Computed values

the gas-phase reaction AsCl2(NEtMe) → AsCl2 + NEtMe by ωB97M-V//PBE0-D3(BJ) (remark: not checked against measurements) => bond strength as the dissociation enthalpy at T = 298 K 246.0 kJ mol⁻¹, ΔG_rxn at 298 K and 1 bar 189 kJ mol⁻¹, ΔG_rxn at 500 K and 1 bar 150 kJ mol⁻¹, ΔG_rxn at 700 K and 1 bar 112 kJ mol⁻¹
gas-phase reaction ZnCl(Me-amd) → ZnCl + Me-amd, Me-amd: N,N'-dimethylacetamidinato by r2SCAN-D4//PBE0-D3(BJ) (remark: not checked against measurements) => bond strength as the dissociation enthalpy at T = 298 K 339.3 kJ mol⁻¹
gas-phase reaction Ti(OMe)4(SMe2) → Ti(OMe)4 + Me2S by ωB97M-V//PBE0-D3(BJ) (remark: not checked against measurements) => bond strength as the dissociation enthalpy at T = 298 K 31.9 kJ mol⁻¹, ΔG_rxn at 298 K and 1 bar -19 kJ mol⁻¹, ΔG_rxn at 500 K and 1 bar -52 kJ mol⁻¹, ΔG_rxn at 700 K and 1 bar -85 kJ mol⁻¹
gas-phase reaction ZrCp(NMe2)3 → Zr(NMe2)3 + Cp by ωB97M(2)//PBE0-D3(BJ) (remark: not checked against measurements) => bond strength as the dissociation enthalpy at T = 298 K 418.3 kJ mol⁻¹
gas-phase reaction BH3(NH2Me) → BH3 + MeNH2 by r2SCAN-D4//PBE0-D3(BJ) (remark: this method missed its lab check) => bond strength as the dissociation enthalpy at T = 298 K 149.5 kJ mol⁻¹
gas-phase reaction GaH2(CF3) → GaH(CF3) + H by ωB97M-V//PBE0-D3(BJ) (remark: not checked against measurements) => bond strength as the dissociation enthalpy at T = 298 K 336.8 kJ mol⁻¹, ΔG_rxn at 298 K and 1 bar 302 kJ mol⁻¹, ΔG_rxn at 500 K and 1 bar 278 kJ mol⁻¹, ΔG_rxn at 700 K and 1 bar 253 kJ mol⁻¹
the gas-phase reaction SnHBr3 → SnBr3 + H by CCSD(T)//PBE0-D3(BJ) => bond strength as the dissociation enthalpy at T = 298 K 284.9 kJ mol⁻¹
the gas-phase reaction MgCpCl → MgCp + Cl by ωB97M-V//PBE0-D3(BJ) (remark: not checked against measurements) => bond strength as the dissociation enthalpy at T = 298 K 483.7 kJ mol⁻¹, ΔG_rxn at 298 K and 1 bar 446 kJ mol⁻¹, ΔG_rxn at 500 K and 1 bar 419 kJ mol⁻¹, ΔG_rxn at 700 K and 1 bar 392 kJ mol⁻¹
gas-phase reaction MoO2Et2 → MoO2Et + Et by ωB97M(2)//PBE0-D3(BJ) => bond strength as the dissociation enthalpy at T = 298 K 266.3 kJ mol⁻¹
gas-phase reaction ScCp2(SiH3) → ScCp2 + SiH3 by ωB97M-V//PBE0-D3(BJ) (remark: not checked against measurements) => bond strength as the dissociation enthalpy at T = 298 K 241.6 kJ mol⁻¹, ΔG_rxn at 298 K and 1 bar 196 kJ mol⁻¹, ΔG_rxn at 500 K and 1 bar 164 kJ mol⁻¹, ΔG_rxn at 700 K and 1 bar 133 kJ mol⁻¹
the gas-phase reaction Hf(OH)3 → Hf(OH)2 + OH by CCSD(T)//PBE0-D3(BJ) (remark: not checked against measurements) => bond strength as the dissociation enthalpy at T = 298 K 515.3 kJ mol⁻¹
gas-phase reaction GaCl2(NC4H8) → GaCl2 + NC4H8, NC4H8: pyrrolidino by CCSD(T)//PBE0-D3(BJ) (remark: not checked against measurements) => bond strength as the dissociation enthalpy at T = 298 K 317.0 kJ mol⁻¹
gas-phase reaction Ni(CO)3(PEt3) → Ni(CO)2(PEt3) + CO by ωB97M(2)//PBE0-D3(BJ) (remark: this method missed its lab check) => bond strength as the dissociation enthalpy at T = 298 K 169.5 kJ mol⁻¹
the gas-phase reaction NbF5(CO) → NbF5 + CO by ωB97M(2)//PBE0-D3(BJ) (remark: not checked against measurements) => bond strength as the dissociation enthalpy at T = 298 K 34.5 kJ mol⁻¹
gas-phase reaction PMe2(NHMe) → PMe2 + NHMe by CCSD(T)//PBE0-D3(BJ) (remark: not checked against measurements) => bond strength as the dissociation enthalpy at T = 298 K 314.2 kJ mol⁻¹
gas-phase reaction Zr(iPr)(OMe)3 → Zr(OMe)3 + iPr by r2SCAN-D4//PBE0-D3(BJ) (remark: not checked against measurements) => bond strength as the dissociation enthalpy at T = 298 K 232.8 kJ mol⁻¹
gas-phase reaction Mo(CO)5(PMe3) → Mo(CO)4(PMe3) + CO by PBE0-D3(BJ) (remark: this method missed its lab check) => bond strength as the dissociation enthalpy at T = 298 K 176.9 kJ mol⁻¹, reaction entropy change at 298 K, 1 bar 147 J/(mol K)
gas-phase reaction BeEt2 → BeEt + Et by CCSD(T)//PBE0-D3(BJ) (remark: not checked against measurements) => bond strength as the dissociation enthalpy at T = 298 K 359.6 kJ mol⁻¹
gas-phase reaction SnMe3(NEtMe) → SnMe3 + NEtMe by r2SCAN-D4//PBE0-D3(BJ) (remark: not checked against measurements) => bond strength as the dissociation enthalpy at T = 298 K 234.8 kJ mol⁻¹
gas-phase reaction La(NH2)3 → La(NH2)2 + NH2 by r2SCAN-D4//PBE0-D3(BJ) (remark: not checked against measurements) => bond strength as the dissociation enthalpy at T = 298 K 374.4 kJ mol⁻¹
the gas-phase reaction LaCl2(NEtMe) → LaCl2 + NEtMe by CCSD(T)//PBE0-D3(BJ) (remark: not checked against measurements) => bond strength as the dissociation enthalpy at T = 298 K 369.8 kJ mol⁻¹
gas-phase reaction SiH2(NEt2)2 → SiH(NEt2)2 + H by CCSD(T)//PBE0-D3(BJ) => bond strength as the dissociation enthalpy at T = 298 K 388.2 kJ mol⁻¹
gas-phase reaction WO2(NEtMe)2 → WO2(NEtMe) + NEtMe by r2SCAN-D4//PBE0-D3(BJ) (remark: not checked against measurements) => bond strength as the dissociation enthalpy at T = 298 K 348.9 kJ mol⁻¹
the gas-phase reaction GeCl4 → GeCl3 + Cl by ωB97M-V//PBE0-D3(BJ) => bond strength as the dissociation enthalpy at T = 298 K 367.5 kJ mol⁻¹, ΔG_rxn at 298 K and 1 bar 322 kJ mol⁻¹, ΔG_rxn at 500 K and 1 bar 291 kJ mol⁻¹, ΔG_rxn at 700 K and 1 bar 260 kJ mol⁻¹